First-principles data

Crystal & Symmetry & Case & Functional & Remark & Result \\
\hline
quartz (SiO2) & P3221, #154 & C_O defect, charge +1, spin 1/2, about C1 symmetry, nucleus: Si with 3 O at 1.61 to 1.64 Å and 1 C at 1.85 Å, 1.85 Å from the atom with the most spin & HSE06 & this charge is never the stable one; the isotropic part lacks core polarization & isotropic ²⁹Si hyperfine parameter A_iso 33.5 MHz; anisotropic part b of the silicon-29 hyperfine interaction (where A∥ = a + 2b) -2.74 MHz \\
cleavage of the CH2Cl–H bond in gas-phase CH3Cl & - & - & PBE0-D3(BJ)//ωB97X-D3(BJ) & not checked against measurements & BDE(0 K) 4.04 eV \\
gas-phase dissociative ionization e⁻ + TaF4(SMe) → TaF3(SMe)⁺ + F + 2 e⁻ & - & - & B2GP-PLYP-D3(BJ)//ωB97X-D3(BJ) & not checked against measurements & thermodynamic energy threshold E_thr at 0 K 12.87 eV \\
Si(100)-(2×1) slab with one OH at the same end of every dimer in a row and one H at the opposite end & - & Hf atom (in C12H33HfN4; bonded to 4 N, and to O of the surface) of reacted Hf(NEtMe)4 (turned into C12H33HfN4 (with H from the slab, on O)), at a coverage of 0.42/nm² & HSE06 ΔSCF on r²SCAN+rVV10 geometries & its lab check passed, but had no case like this; its calibration, in a metal, may not carry over; other products may be lower; less sure, as electrons probably drifted into a level that the hole pulls down; less sure for a transition metal in a compound & binding energy Eb of the hafnium 4f7/2 level with respect to the vacuum level of the surface without adsorbates (calibrated to one measured line) 20.05 eV \\
2H-AlN & - & B_Al defect, charge 0, C3v symmetry, atom: the defect's B, with 4 N as neighbours & RPBE at r²SCAN's lattice & - & Einstein wavenumber ν̃_E in the stiffest direction with the remaining atoms held fixed 645 cm-1 \\
unsupported 6-cation-layer HfO2 (100) slab cleaved from the antipolar Pbca phase & - & hkl for a 10.0 × 5.2 × 5.0 Å cell, 2 O_ads (peroxo) per 26 Å² cell per side & r²SCAN+rVV10 & not checked against measurements & mean d(M–O_4c) on the higher-E_vac face 2.17 Å; mean Bader charge on O atoms coordinated to 4 cations on the higher-vacuum-level face -1.34 e; mean bond length of peroxide O bound to 1 cation (at the face with the higher vacuum level) 1.96 Å; mean Bader charge of peroxide O bound to 1 cation (at the face with the higher vacuum level) -0.59 e; mean bond length of peroxide O bound to 2 cations (at the face with the higher vacuum level) 2.13 Å; mean Bader charge of peroxide O bound to 2 cations (at the face with the higher vacuum level) -0.65 e \\
gas-phase ion-pair formation e⁻ + Mo(C2Me2)(CO)4 → Mo(C2Me2)(CO)3⁻ + CO⁺ + e⁻ & - & C2Me2: 2-butyne & B2GP-PLYP-D3(BJ)//ωB97X-D3(BJ) & not checked against measurements & thermodynamic energy threshold E_thr at 0 K 14.01 eV \\
a-SiCN:H with 21 at.% H (modeled as Si46N32C26H28) & - & reaction Si-C + NH3 → Si-NH2 + H-C of one molecule with one Si-C bond, site selected as typical, Si–C distance 1.9 Å, first shell of 2 N and 2 C for the attacked Si, 2 H and 2 Si for the leaving C, Si–C–neighbor angles 107°, 110°, 112° & transition-state theory on r²SCAN+rVV10 & not checked against measurements; the glass is a bond-switching model; other bonds change too; the highest of 2 saddles; includes the molecule's move from another atom, where it may react more easily; a higher saddle may lie on the way; no tunnelling or back reaction & common logarithm of the preexponential factor A in s⁻¹ (T = 25 °C, zero-point contribution included) 14.1; common logarithm of the preexponential factor A in s⁻¹ (T = 400 °C, zero-point contribution included) 13.6; common logarithm of the preexponential factor A in s⁻¹ (T = 900 °C, zero-point contribution included) 13.4 \\
e + WH2F3 → F + WH2F2+ + 2e (dissociative ionization, gas phase) & - & - & ωB97M-V//ωB97X-D3(BJ) & not checked against measurements & thermodynamic energy threshold E_thr at 0 K 13.02 eV \\
surface reaction NH3(ads) + Cl(ads) → NH2(ads) + HCl(ads) on γ-TiAl(110), Al-terminated & - & - & harmonic transition-state theory on rev-vdW-DF2 & this method missed its lab check on barriers & log10(k_rev/s⁻¹) at 300 °C, per site at unit coverages 8.1 \\
Ir & Fm-3m, #225 & random substitution of iridium by phosphorus, 2.9 defects per 100 lattice sites, static lattice, directionally averaged & LDA + Kubo-Greenwood on PBEsol geometries & not checked against measurements; spin-orbit coupling, which is left out, would probably raise it & residual resistivity ρ0 14.5 uOhm cm; residual resistivity per unit defect concentration 5.0 μΩ cm per % of sites \\
gas-phase dissociation MoCp(OH)2⁺ → MoCp(OH) + OH⁺ & - & - & ωB97M-V//ωB97X-D3(BJ) & not checked against measurements; a ground state's spin is unsure & ΔE of dissociation at 0 K 10.51 eV \\
clean copper (111) surface & - & reaction [C4H9S]* + HfCp(NMe2)3 → NMe2* + [C4H9S]Hf(C5H5)(NMe2)2* (HfCp(NMe2)3 = (cyclopentadienyl)tris(dimethylamido)hafnium) at a full inhibitor layer of diethyl sulfide (bound by Et2S → C4H9S* + ½ H2; 2.7 per nm²), supercell area 1.48 nm², p_gas = 10 Pa & transition-state theory on optB88-vdW//r²SCAN+rVV10 & not checked against measurements; an unconfirmed saddle; the product can fall back, so it assumes a further step that takes 1 s; with estimated vibrations & lg(r_net / s⁻¹) per site, competing pathways excluded, T = 150 °C -23.8; lg(r_net / s⁻¹) per site, competing pathways excluded, T = 250 °C -22.3; lg(r_net / s⁻¹) per site, competing pathways excluded, T = 350 °C -21.1 \\
h-BN & P63/mmc, #194 & Pd_i defect & HSE06 & a lower state may be missing; less sure for a partly filled d or f shell; a charge may not be stable; the host's gap may be too narrow; this method missed its lab check & (+/2+) CTL above the VBM 0.08 eV; (+/2+) CTL below the CBM 5.44 eV \\
reaction Rh(acac)3* → Rh(CH3C(O)CHC(CH2)O)(acac)2* + H* on Rh(111) precovered with 0.6 acac per nm² & - & 1.57 nm² cell, acac: acetylacetonate & r²SCAN+rVV10//rev-vdW-DF2 & the same calculation in rev-vdW-DF2 missed its lab check on clean surfaces' barriers; any barrier to entering the layer is left out; the slab's lower magnetic state isn't used & transition-state level on the energy profile, with the gas-phase reactant as zero -3.02 eV \\
clean C54-TiSi2(001) slab & - & O atom (bonded to Ru, and to Si and Ti of the surface; one of 2 alike) of intact adsorbed RuO4, at a coverage of 0.64/nm² & PBEsol ΔSCF on r²SCAN+rVV10 geometries & not checked against measurements; the thin slab distorts; the surface is metastable, as it has a lower form; partly dissociated, with a bond stretched by over 18%; at best metastable, as a reacted form is lower; a bond of the surface opens & O 1s binding energy shift relative to O bonded to Ru in gas-phase RuO4 (work function of the adsorbate-free surface added) -5.04 eV \\